Relaxed structures from a DFT study of interstitial O near the interface of Si4O5N2 on Si(001)

They can include metastable forms and reference structures, such as a clean host or a free molecule. Learned potentials proposed many of the starting structures, and made any amorphous part.

A periodic cell (H12N44O109Si308), relaxed in HSE06:
473
Lattice="11.5491 11.5491 0 -11.5491 11.5491 0 -0.5436 -0.5228 28.8671" pbc="T T T"
O -0.633 7.284 0.163
O -0.636 18.831 0.164
O -8.249 11.323 0.346
O 3.3 11.325 0.345
O -11.159 11.357 0.33
O 0.39 11.358 0.329
Si -1.251 11.42 0.522
Si 10.298 11.42 0.524
Si -2.248 3.832 0.575
O 5.146 6.032 0.614
Si -6.608 11.249 0.634
Si 4.94 11.25 0.632
Si -2.249 15.381 0.574
O 5.147 17.581 0.614
Si 2.196 3.566 0.664
Si -6.978 7.54 0.678
Si 4.572 7.542 0.677
Si 2.196 15.115 0.666
Si -6.367 14.84 0.833
Si 5.182 14.84 0.835
Si -2.073 7.448 1.001
Si 2.274 7.589 1.04
Si -2.076 18.997 1.001
Si 2.272 19.138 1.041
Si -9.705 11.355 1.139
Si 1.843 11.356 1.139
Si -1.986 13.339 1.83
Si 9.565 13.339 1.832
O -5.999 8.076 1.863
O 5.553 8.078 1.86
Si 1.796 5.527 2.041
Si -1.994 9.577 1.972
Si 9.554 9.577 1.973
Si 1.795 17.077 2.042
Si -6.068 13.011 2.139
Si 5.482 13.01 2.14
Si -6.084 16.789 2.052
Si 5.466 16.789 2.053
Si -2.168 5.517 2.227
Si -9.707 13.383 2.244
Si 1.842 13.383 2.245
Si -2.171 17.066 2.227
Si -6.017 9.667 2.301
Si 5.532 9.669 2.3
Si 1.816 9.428 2.395
Si 1.815 20.977 2.396
Si -3.97 13.274 3.269
Si 7.581 13.274 3.269
Si -0.191 1.865 3.423
Si -4.155 5.607 3.421
Si -0.147 5.563 3.434
Si -3.933 9.655 3.395
Si 7.615 9.656 3.396
Si -0.192 13.415 3.422
Si -0.151 17.113 3.434
Si -4.159 17.156 3.42
Si 3.647 5.564 3.521
Si -0.211 9.459 3.526
Si 3.647 17.116 3.52
Si -0.212 21.008 3.527
Si -7.849 13.277 3.641
Si 3.7 13.278 3.64
Si -7.862 9.573 3.752
Si 3.687 9.572 3.751
Si -4.051 7.613 4.707
Si 7.495 7.614 4.707
Si -4.058 15.204 4.737
Si 7.498 15.204 4.738
Si -0.194 7.502 4.818
Si -3.969 11.488 4.822
Si -0.187 11.454 4.789
Si 7.581 11.489 4.822
Si 11.362 11.453 4.791
Si -0.197 19.051 4.819
Si -0.169 3.71 4.865
Si 3.696 7.519 4.881
Si -7.851 15.238 4.926
Si 3.699 15.241 4.922
Si -0.175 15.26 4.865
Si 3.696 19.07 4.883
Si -7.909 11.454 5.062
Si 3.64 11.454 5.06
Si -2.143 7.54 6.136
Si -2.148 19.089 6.137
Si -2.134 3.71 6.162
Si 1.745 3.688 6.243
Si 1.734 7.539 6.19
Si -5.908 7.564 6.186
Si 5.638 7.561 6.187
Si -5.891 11.432 6.226
Si 5.657 11.433 6.224
Si -2.074 11.452 6.193
Si 9.474 11.451 6.194
Si -5.906 15.226 6.222
Si 1.744 15.243 6.237
Si 5.645 15.232 6.216
Si -2.144 15.261 6.16
Si 1.732 19.09 6.189
Si -9.885 11.441 6.26
Si 1.665 11.443 6.258
Si -2.127 5.639 7.537
Si -2.105 9.486 7.507
Si 1.708 9.481 7.535
Si 9.438 9.486 7.509
Si -2.138 17.189 7.539
Si 1.705 21.03 7.537
Si 1.72 1.786 7.619
Si -5.9 5.637 7.552
Si 1.745 5.634 7.581
Si -5.931 9.489 7.553
Si 5.615 9.488 7.551
Si -5.925 13.321 7.598
Si 1.718 13.342 7.609
Si 5.627 13.328 7.589
Si -2.107 13.356 7.562
Si 9.457 13.354 7.566
Si -5.904 17.182 7.555
Si 1.742 17.187 7.579
Si -4.011 5.646 8.941
Si -0.195 5.641 8.924
Si 3.697 5.64 8.917
Si -7.902 9.505 8.867
Si -4.008 9.499 8.907
Si -0.192 9.494 8.899
Si 3.647 9.506 8.867
Si 7.533 9.497 8.909
Si -7.872 13.309 8.923
Si -4.015 13.314 8.945
Si 3.678 13.321 8.909
Si 7.541 13.328 8.93
Si -0.2 13.355 8.94
Si -4.02 17.188 8.95
Si -0.203 17.198 8.918
Si 3.697 17.196 8.91
Si -0.199 21.045 8.9
Si -0.189 1.787 8.961
Si -7.891 7.609 10.249
Si -0.183 -0.156 10.312
Si -4.02 3.701 10.262
Si -0.173 3.706 10.292
Si -4.013 7.594 10.276
Si -0.171 7.596 10.27
Si 3.658 7.606 10.25
Si 7.522 7.59 10.284
Si -7.892 11.387 10.283
Si -4.024 11.395 10.322
Si -0.194 11.417 10.279
Si 3.657 11.402 10.266
Si 7.529 11.411 10.298
Si -7.866 15.234 10.261
Si -4.031 15.239 10.273
Si 3.683 15.243 10.251
Si -0.186 15.267 10.282
Si -0.185 19.149 10.268
Si -2.11 3.652 11.61
Si 1.77 3.672 11.634
Si -2.082 7.612 11.626
Si -5.964 7.68 11.598
Si 5.572 7.674 11.612
Si 1.739 11.436 11.634
Si 5.573 11.435 11.627
Si -5.952 15.242 11.626
Si -2.116 15.203 11.612
Si 1.761 15.242 11.614
Si 5.605 15.265 11.606
Si 1.739 19.129 11.642
Si -2.096 19.161 11.629
Si 1.75 7.576 11.651
Si -9.792 11.386 11.68
Si -5.986 11.397 11.659
Si -2.088 11.394 11.678
Si 9.444 11.393 11.679
Si -2.061 5.618 12.838
Si -6.008 5.719 12.832
Si 5.538 5.7 12.847
Si -2.074 17.168 12.842
Si -2.113 1.763 13.041
Si 1.756 5.598 12.968
Si 1.771 9.531 13.009
Si -5.988 13.313 13.014
Si -2.102 13.313 13.042
Si 1.735 13.348 13.032
Si 5.571 13.351 12.993
Si 1.751 17.164 12.95
Si 1.742 1.76 13.051
Si -9.754 9.472 13.076
Si -5.932 9.533 13.108
Si -2.088 9.493 13.078
Si 9.432 9.493 13.08
Si 5.63 9.576 13.068
Si -4.032 5.783 14.026
Si -4.04 17.317 14.044
Si -0.213 16.996 14.24
Si -0.211 5.428 14.251
Si 3.699 5.623 14.308
Si 3.694 17.288 14.286
Si -0.195 1.69 14.421
Si -0.133 9.415 14.399
Si 3.687 9.798 14.382
Si -7.882 13.345 14.431
Si -4.062 13.26 14.366
Si -0.184 13.268 14.427
Si 7.478 13.286 14.371
Si 3.669 13.518 14.383
Si -0.162 20.966 14.393
Si -7.84 9.47 14.52
Si -3.987 9.625 14.506
Si 7.536 9.622 14.523
Si -4.228 3.873 15.274
Si -4.217 15.387 15.272
Si -0.098 7.345 15.537
Si -0.139 18.913 15.528
Si -4.007 7.546 15.576
Si 7.497 7.529 15.598
O 3.623 8.746 15.631
Si 3.595 15.451 15.724
Si -0.292 3.579 15.815
Si 3.588 3.769 15.752
Si -11.739 11.306 15.804
Si -0.181 11.319 15.794
Si -7.821 11.445 15.814
Si 3.733 11.673 15.769
Si -0.268 15.172 15.823
Si -7.811 7.499 15.87
Si -3.928 11.528 16.05
Si 7.614 11.545 16.049
Si 3.716 7.187 16.088
Si -2.495 3.859 16.741
Si -2.486 15.4 16.744
Si -2.053 7.073 16.766
Si -5.921 15.923 16.794
Si 5.619 16.015 16.783
Si -2.082 18.616 16.774
Si -5.758 6.813 16.938
Si 1.683 18.439 16.919
Si 1.621 6.736 17.016
Si 5.814 6.694 17.005
Si -9.808 11.723 17.022
Si 1.739 11.787 17
H -9.833 13.222 17.011
H 1.613 13.28 17.038
Si 1.648 4.287 17.075
Si 1.689 15.942 17.06
Si -5.975 11.491 17.308
Si 5.561 11.548 17.284
N -2.244 5.421 17.412
N -2.266 16.964 17.421
Si -1.866 11.506 17.467
Si 9.674 11.503 17.471
O -3.263 2.757 17.764
O -3.246 14.282 17.759
O -6.2 10.094 18.198
O 5.323 10.142 18.154
O 1.38 19.392 18.229
O 1.338 7.776 18.264
O -5.512 15.442 18.343
O 6.03 15.508 18.324
N -1.789 7.63 18.404
O -2.076 10.225 18.44
O 9.466 10.22 18.443
N -5.893 12.86 18.435
N 5.64 12.906 18.428
N -1.791 19.172 18.407
O -1.311 1.1 18.537
O 6.324 6.904 18.546
O -5.245 6.981 18.493
O -1.304 12.653 18.532
O 1.984 15.269 18.538
O 1.962 3.638 18.552
Si -4.636 14.105 18.601
Si 6.888 14.156 18.599
Si -1.845 6.008 18.948
Si -1.848 17.551 18.953
Si 1.843 11.502 19.338
Si -2.159 8.936 19.411
Si -9.705 11.485 19.364
Si -2.162 20.479 19.413
O -0.415 5.457 19.472
O 3.406 8.671 19.523
Si -7.121 9.93 19.548
Si 4.416 9.947 19.51
O -0.416 16.998 19.467
O -8.13 8.657 19.569
N -7.988 11.434 19.611
N 3.554 11.452 19.6
Si 1.805 8.361 19.688
Si 1.813 19.915 19.687
Si -7.007 12.854 19.796
Si 4.534 12.871 19.788
Si -4.402 7.063 19.877
N 1.046 13.04 19.935
Si -4.387 18.599 19.919
Si -0.687 1.296 20.042
N 1.039 1.46 19.968
Si 1.914 3.01 20.046
N -3.741 8.665 20.015
N 7.805 8.662 20.015
N 1.191 9.989 20.032
Si -0.677 12.864 20.032
Si 1.922 14.591 20.016
N -3.059 5.926 20.126
N -10.355 9.98 20.055
O -4.122 13.829 20.099
O 7.392 13.869 20.101
N -3.043 17.471 20.148
N -8.071 14.049 20.581
N 3.478 14.072 20.566
O 1.369 7.1 20.707
O -1.164 9.026 20.742
O 1.364 18.646 20.678
O -1.165 20.56 20.743
Si 0.449 5.703 20.828
O -6.131 9.702 20.803
O 5.409 9.702 20.76
O -3.983 11.231 20.84
O 7.545 11.244 20.814
Si 0.449 17.251 20.82
O -1.404 2.468 20.907
H -5.404 6.837 20.921
O -0.928 11.536 20.905
O 10.6 11.515 20.908
O -1.398 14.031 20.905
O 1.323 4.287 20.968
H 6.164 6.843 20.971
O 1.326 15.844 20.963
Si -4.532 9.73 21.076
Si 7.004 9.739 21.058
Si -0.088 10.189 21.168
Si -4.494 12.721 21.24
Si 7.036 12.735 21.226
Si -0.096 21.726 21.179
N -6.174 12.706 21.34
N 5.358 12.707 21.336
Si -2.534 5.643 21.733
Si -2.519 17.193 21.751
N -0.8 5.874 22.036
N -0.787 17.425 22.041
H -8.622 12.035 22.095
H 2.892 12.07 22.081
Si -7.662 13.141 22.078
Si 3.871 13.159 22.067
O -2.909 4.148 22.215
O -2.901 15.7 22.232
Si -2.302 2.659 22.267
Si -2.29 14.211 22.271
O 7.979 13.205 22.449
O -3.557 13.207 22.461
O -3.466 6.676 22.562
O -4.246 9.247 22.606
O 7.283 9.257 22.591
O -3.449 18.239 22.571
O -11.006 10.359 22.67
O 0.555 10.362 22.659
Si -4.334 7.798 23.322
Si 7.216 7.81 23.318
O -5.921 7.417 23.378
O 5.633 7.416 23.377
O -1.397 2.43 23.575
O -7.594 13.582 23.646
O 3.95 13.588 23.639
O -1.379 13.979 23.574
H 1.253 4.736 23.733
Si -0.598 6.163 23.726
H 1.263 16.292 23.738
Si -0.587 17.717 23.731
O -0.758 7.743 24.088
O -0.75 19.298 24.09
Si -10.543 10.884 24.161
Si 1.011 10.882 24.153
N 0.848 5.456 24.315
O 3.228 8.079 24.347
N 0.856 17.01 24.321
H -4.474 4.37 24.356
O -8.323 8.081 24.353
O -9.044 11.491 24.371
O 2.51 11.49 24.366
H -4.472 15.928 24.351
O -1.914 5.536 24.456
O -1.907 17.094 24.457
O 0.042 0.541 24.618
O 0.047 12.084 24.618
Si -6.843 7.506 24.703
Si 4.708 7.506 24.701
Si -1.067 1.656 24.95
N -3.73 7.744 24.924
Si -7.966 12.586 24.918
Si 3.583 12.59 24.912
Si -1.06 13.202 24.95
N -3.728 19.304 24.921
N 0.882 9.477 25.12
N 0.882 21.031 25.131
N -4.44 4.949 25.181
N -4.437 16.506 25.177
Si -3.17 6.088 25.321
Si -3.168 17.646 25.316
O -6.941 6.025 25.391
O 4.609 6.025 25.389
Si -0.64 8.751 25.357
O -6.642 11.806 25.428
O 4.908 11.814 25.424
Si -0.639 20.303 25.363
Si 2.195 8.49 25.548
O -1.763 9.902 25.468
O 9.786 9.905 25.471
Si -9.354 8.493 25.555
O -2.333 12.457 25.617
O 9.212 12.46 25.622
N -6.177 8.617 25.836
N 5.371 8.618 25.834
O -0.54 2.766 25.987
Si 1.342 5.54 25.966
Si -4.496 8.83 26.042
Si 7.051 8.834 26.042
N -4.28 10.552 26.041
N 7.267 10.555 26.041
O -0.537 14.312 25.989
Si 1.345 17.092 25.973
O -8.504 13.506 26.134
O 3.044 13.508 26.129
Si -5.81 5.144 26.182
O 1.806 7.066 26.216
Si -5.808 16.695 26.18
O 1.807 18.618 26.226
Si -2.651 11.01 26.267
Si 8.896 11.011 26.27
O 2.472 4.464 26.391
O 2.474 16.016 26.399
O -0.649 7.907 26.729
O -8.594 9.365 26.669
O 2.951 9.362 26.665
Si -5.628 11.463 26.663
Si 5.919 11.466 26.662
O -0.651 19.457 26.733
N -6.45 15.227 26.806
N 5.098 15.226 26.809
N -2.674 6.165 26.941
N -2.676 17.719 26.939
N -0.002 5.245 27.008
Si -8.144 14.841 27.017
Si 3.404 14.839 27.019
N -0.003 16.794 27.009
Si -7.1 9.097 27.189
Si 4.446 9.097 27.186
O -5.083 12.845 27.309
O 6.465 12.845 27.312
Si -0.403 3.606 27.353
O -5.245 6.028 27.432
Si -1.086 6.507 27.427
Si -0.402 15.155 27.354
O -5.245 17.578 27.431
Si -1.088 18.056 27.428
O -4.097 8.379 27.555
O 7.45 8.381 27.555
Si -3.914 6.798 27.948
N -6.459 10.536 27.893
N 5.086 10.538 27.889
O -2.33 11.014 27.859
O 9.217 11.013 27.862
Si -5.481 14.298 27.94
Si 6.068 14.299 27.943
Si -3.916 18.349 27.946
O 0.708 2.84 28.225
O -7.176 7.896 28.249
O 4.372 7.898 28.247
O 0.708 14.39 28.228
O -1.677 3.582 28.311
O -1.679 15.132 28.309
O -4.128 3.423 28.509
H 1.215 7.297 28.549
O -4.128 14.972 28.507
H 1.212 18.849 28.551
N -8.366 14.546 28.732
N 3.183 14.542 28.733
